Calculated properties

Within PW6B95-D3(BJ)//ωB97X-D3(BJ), the product complex of the gas-phase ligand exchange V(N(CH3)2)4 + AlCl3 → V(N(CH3)2)3Cl + Al(N(CH3)2)Cl2 (calculated as a doublet) (remark: not checked against measurements) is found to have a ΔH_298 with respect to the isolated reactants of -191.8 kJ/mol. Within RPBE on r2SCAN+rVV10 geometries, a polar o-phase (Pca21) ZrO2(001) capacitor with VO2-terminated SrVO3(001) top and bottom electrodes shorted together (film of 8 cation planes, cubic perovskite SrVO3 strained to match the film, sharp interfaces with a single domain, polarization referenced to cubic fluorite) (remark: the same calculation in r2SCAN+rVV10 missed its lab check; the electrode is strained by up to 6.3%; an electrode reconstructed; sensitive to spin; includes any change in the interface's bonding) is found to have a Φ_n(P away from electrode) − Φ_n(P toward electrode) of -1.34 eV. Within PBE0-D3(BJ)/SMD//B3LYP-D4 with 12 explicit outer waters, the aqueous-phase conversion of [MoOF(OH)3(H2O)]⁻ to [MoOF(OH)4]²⁻ with release of H⁺ (remark: the same calculation in ωB97M-V/SMD missed its lab check; the method's mean absolute error on like measurements is 2.2 log units) is found to have a pK_a at 25 °C of 8.4. The reaction O-Nb(OEt)4* + H2O → O-Nb(OH)(OEt)3* + EtOH (co-reactant's ligand exchange; following O-H* + Nb(OEt)5 → O-Nb(OEt)4* + EtOH; the grafted Nb is bonded to one O and one OH of the surface) on SiO2(101) (α-cristobalite, 4.9 single silanols/nm²) (slab area 1.63 nm² per cell) was studied in r2SCAN+rVV10, where its TS bond length of the new Nb-O bond equals 2.29 Å, its H-O distance at the transition state (a bond that the reaction forms, shorter of two) equals 1.19 Å, its H-O distance at the transition state (a bond that the reaction forms, longer of two) equals 1.44 Å, its interatomic O-H distance at the TS for the shorter of two bonds that break equals 1.05 Å, its interatomic O-H distance at the TS for the longer of two bonds that break equals 1.22 Å and its TS bond length of the scissile Nb-O bond equals 2.19 Å. The band of the O-H stretch of weakly hydrogen-bonded OH bonded to two Ir (one mode per cell) at the reacting site after the step Ru(EtCp)2 → C14H17Ru* + H* (Ru(EtCp)2 dissociates at a C-H bond of an ethyl's CH3) on Ir(111), with a quarter layer of O in fcc hollows (2×2) (supercell cross-section 1.0 nm²) was studied in PBEsol (remark: such values missed their lab check in r2SCAN+rVV10; the product may have lower forms), where its harmonic frequency ω equals 3463 cm⁻¹. an isolated Ru adatom at the A-type step (square microfacet) of Ru(0001), with every third edge site occupied by W was studied in RPBE (remark: the same calculation in r2SCAN+rVV10 missed its lab check on metal adatoms; the added element's arrangement is assumed), where its atomic adsorption energy at the ascending step edge, relative to the free atom (negative if bound) equals -5.910 eV. An Ir(Al) center in alpha-Al2O3 (charge +2, spin 1, about C1 symmetry, nucleus: O with 1 Ir at 1.87 Å and 3 Al at 1.92 to 2.12 Å, 1.87 Å from the atom with the most spin) was studied in r2SCAN on HSE06 geometries, where its oxygen-17 quadrupole coupling constant (QCC) equals -3.64 MHz and its spin-up minus spin-down electron count in the atom's Voronoi cell equals 0.255 electrons. Within LDA on PBEsol geometries, F randomly substituted for Ru in Ru-Al compound Ru2Al3 (I4/mmm, tetragonal) (Ru-site fraction 15%, overall site fraction 6.0/100) (remark: many defects may have changed form on relaxing; not fully relaxed) is found to have a density of states at the Fermi level of 0.28 states/(eV atom). Ge(Zr)–Sr(Zr) in baddeleyite (ZrO2) (q = -1, S = 1/2, approximately C1 symmetry) was studied in HSE06 (remark: this charge is never the stable one), where its sum of Ge atomic spin populations equals -0.01 electrons, its sum of O atomic spin populations equals 1.02 electrons, its sum of Sr atomic spin populations equals 0.01 electrons and its sum of Zr atomic spin populations equals -0.03 electrons. Within r2SCAN, an O atom (bonded to 4 In; 2.63 Å from the defect) at an O vacancy (charge 0; the missing O was bonded to 2 In and 2 Zn; nearest metals Zn at 1.7 Å, In at 2.1 Å, In at 2.1 Å, Zn at 2.7 Å and Zn at 3.3 Å) in amorphous oxide of In and Zn in the atomic ratio 1:2 (remark: such values missed their lab check; a learned potential made the glass; it may ionize in a larger cell) is found to have a ¹⁷O QCC (C_Q) of 2.23 MHz and an electric-field-gradient (EFG) asymmetry η of 0.37. Within PBEsol, a 2-atom Zn cluster on bare ZrN(100) (lowest form found, unreacted with the surface) (remark: the same calculation in r2SCAN+rVV10 missed its lab check) is found to have a binding energy per atom relative to isolated adatoms (positive = bound) of 0.13 eV, a detachment energy of one atom to an isolated adatom of 0.26 eV, an E_f/atom, referenced to the bulk metal of 0.75 eV and an average energy per atom needed to remove all atoms of the cluster from the surface to vacuum as free atoms of 0.83 eV. gaseous CoF2(NH2) (name: amidodifluorocobalt) was studied in G0W0@ωB97X-D3(BJ)//ωB97X-D3(BJ) (remark: not checked against measurements), where its ionization energy of occupied level 25, counted from the highest, degenerate levels grouped equals 35.1 eV and its ionization energy of occupied level 26, counted from the highest, degenerate levels grouped equals 35.7 eV. Within HSE06-D3(BJ)//r2SCAN+rVV10, the reaction In(CF3COO)2* + F* → In vacancy + InF(CF3COO)2(g) at a top In atom (originally bonded to 6 F) on (01-12) InF3 surface (1.17 nm^2 surface supercell) (remark: not checked against measurements; a state may be metastable) is found to have a ΔE_des of the etch product of 4.58 eV. The band of the Zn-O stretch of O bonded to Al and two Zn (2 modes per cell) at the reacting site after the step O-H* + O-AlCl2* → (O)2AlCl* + HCl (earlier: AlCl3 monomer binds at O-H and loses Cl as HCl) on amorphous InGaZnO4 with 6.9 OH/nm² (supercell cross-section 1.2 nm²) was studied in PBEsol (remark: one small patch, and a learned potential made the glass; other bonds also changed, which the equation doesn't show; the product may have lower forms), where its average interatomic distance in the bonds that stretch equals 1.926 Å. the F-43m CdTe host with lithium incorporated at 6.25% of the cadmium lattice positions (9.0×10²⁰ cm⁻³) (periodically repeated neutral impurity, at the pure host's r2SCAN+rVV10 lattice constants, SOC not included) was studied in HSE06 on r2SCAN geometries (remark: this method missed its lab check), where its increase in the optical gap ΔE_g,opt equals 0.498 eV, its optical effective mass of the valence-band holes equals 0.640 m_e and its ħω_p equals 1.39 eV. Within HSE06, an As(Te) center in BiSbTe3 (P2/m, monoclinic) (ordered alloy, 2n, first shell of 1 Sb plus 2 Bi averaging 3.04 Å) is found to have a nearest-neighbor As-Sb distance (charge state -1) of 2.73 Å and an As dopant offset from the lattice site at q = -1 of 0.04 Å.